Simulation summary

1. hydroxylated anatase TiO₂(001) at a terminal OH coverage of 4.7 nm⁻², Ti atom (in C4H13N2OTi; bonded to 2 N and O, and to 2 O of the surface) of the adsorbed product of the step O-Ti(NMe2)3* + H2O → O-Ti(NMe2)2(OH)* + HNMe2 (earlier: Ti(NMe2)4 binds at O-H and loses NMe2 as HNMe2), adsorption density 0.78 nm⁻²: HSE06 ΔSCF on r2SCAN+rVV10 geometries (remark: its lab check passed, but had no case like this; the real surface's full reconstruction is left out; the product may have lower forms; less sure for a transition metal in a compound) Ti 2p3/2 CLS relative to the substrate component -2.09 eV
2. bare C54-TiSi2(001), surface Ti atom (bonded to 7 Si, and to Cl and 2 Si of the adsorbate; 0.1 Å above the adsorbate-free surface's top heavy atom) beside reacted Si2Cl6 (split into Cl2Si2 (on Si and Ti), 3 × Cl (on Ti) and Cl (on Si and Ti)), coverage 0.64 per nm²: RPBE ΔSCF on r2SCAN+rVV10 geometries (remark: its lab check passed, but had no case like this; the thin slab distorts; the surface is metastable, as it has a lower form; other products may be lower) Ti 2p3/2 CLS relative to the substrate component 0.60 eV